{"compound": "pristine Ru(0001)", "system": "reaction HfCp2Cl2 → Hf(C5H5)2Cl* + Cl* (HfCp2Cl2 = dichlorobis(cyclopentadienyl)hafnium) at a full inhibitor layer of aniline (bound by aniline → C6H6N* + ½ H2; 1.9 per nm²), less one molecule per cell,, 1.57 nm² cell", "method": "optB88-vdW//r2SCAN+rVV10", "remark": "not checked against measurements", "energy change of reaction from isolated reactants to adsorbed products [eV]": -1.52}
{"compound": "Sn₇La₃", "space_group": "Cmmm, no. 65", "system": "r2SCAN structure, axes a < c < b", "method": "HSE06 + Boltzmann transport with a constant mean free path", "remark": "not checked against measurements", "three-axis average of the transverse orbital MR at a field-mean free path product of 100 T nm [%]": 7.5, "three-axis average of the transverse orbital MR at a field-mean free path product of 1000 T nm [%]": 130, "longitudinal orbital MR ratio [ρ(B) − ρ(0)]/ρ(0) at Bℓ = 100 T nm, three-axis mean [%]": 3.7, "longitudinal orbital MR ratio [ρ(B) − ρ(0)]/ρ(0) at Bℓ = 1000 T nm, three-axis mean [%]": 42}
{"compound": "reaction Mo(CH2CHCH2)4(g) + NH3(g) → Mo(s) + 11/3 CH3CHCH2(g) + HCN(g)", "method": "rev-vdW-DF2", "remark": "this method missed its lab check, putting depositions too far uphill", "reaction energy without zero-point or thermal corrections [eV]": 0.16, "reaction Gibbs energy at 200 °C with all gaseous species at partial pressures of 1 bar [eV]": -2.72, "reaction Gibbs energy at 300 °C with all gaseous species at partial pressures of 1 bar [eV]": -3.28, "reaction Gibbs energy at 400 °C with all gaseous species at partial pressures of 1 bar [eV]": -3.82}
{"compound": "clean alpha-Al₂O₃ (0001)", "system": "ordered monolayer of the thiol C8H18S (R-SH → RS* + H*, R = octyl, H* on a surface anion), 3.41 molecules per nm², 2 per cell", "method": "rev-vdW-DF2", "gauche defect count of the molecular tails [per cell]": 0, "avg. no. of bonds to substrate [per molecule]": 1, "mean molecule–substrate sulfur–aluminum bond distance [Å]": 2.21}
{"compound": "initially bare Si(100), with buckled dimers (p(2×2)), after adsorbing 6.8 Cl per nm²", "system": "removal of one surface atom as SiCl4(g), 1.18 nm² cell", "method": "HSE06//r2SCAN+rVV10", "remark": "not checked against measurements; an upper bound", "removal energy of the most easily removed site found, with surface species providing any ligands [eV]": 5.40}
{"compound": "manganese at the Σ5 (001) twist grain boundary in face-centered cubic iridium", "system": "substituting on the most open Ir site, one solute atom per 0.74 nm²", "method": "r2SCAN", "remark": "this method missed its lab check", "energy of the segregated solute minus that of the solute on a substitutional site in bulk Ir [eV]": -0.19}
{"compound": "gaseous MoCl2(PMe3)2⁺", "system": "quartet, cation of: dichlorobis(trimethylphosphine)molybdenum", "method": "ωB97X-D3(BJ)", "remark": "a ground state's spin is unsure", "ZPVE [eV]": 6.373}
{"compound": "the gas-phase dissociative ionization e⁻ + SiCl3(NiPr2) → SiCl2(NiPr2)⁺ + Cl + 2 e⁻", "method": "PBE0-D3(BJ)//ωB97X-D3(BJ)", "remark": "not checked against measurements", "thermochemical onset at 0 K [eV]": 11.08}
{"compound": "the transition state of the gas-phase protolysis MoCl4 + CH3CH(CH3)OH → Mo(CH3CH(CH3)O)Cl3 + HCl", "system": "triplet path", "method": "ωB97X-D3(BJ)", "bond-forming H···Cl distance [Å]": 1.46, "Mayer bond order (MBO) of the H–Cl bond being formed": 0.63}
{"compound": "nitrogen on oxygen's site with extra fluorine near the interface of amorphous SiO₂ on amorphous InGaZnO₄, model 2", "system": "3.5 Å into the amorphous InGaZnO4 from interface 1", "method": "HSE06", "remark": "one site in one model; a metastable level; the glass itself may hold the carrier; includes a wider rearrangement of the stack; this method missed its lab check", "(0/-1) charge transition level above the VBM of amorphous InGaZnO₄ [eV]": 2.56}
{"compound": "gas-phase reaction BH2(nPr) → BH3 + propene", "method": "CCSD(T)//ωB97M-V", "remark": "the same calculation in ωB97M-V missed its lab check; the saddle lies below the separated products", "one-step enthalpic barrier at 298 K [kJ/mol]": 80.9}
{"compound": "interstitial Cl atom beneath the Cu(111) surface", "system": "2.0 Cl atoms/nm², most stable site 2.15 to 4.3 Å deep", "method": "rev-vdW-DF2", "remark": "a whole plane shifted sideways, so it may depend on the slab's size; metastable, as a structure with a displaced host atom lies lower", "lowest of the three vibrational frequencies of Cl (host atoms fixed) [cm-1]": 181, "ν_mid(Cl) (middle of 3 modes, fixed host) [cm-1]": 182, "highest of the three Cl normal-mode frequencies in a rigid host [cm-1]": 219}